1. tetragonal Sc3AuGa2 (P4/mmm): PET-OMat-S (machine-learned potential) E_form -0.7 eV atom⁻¹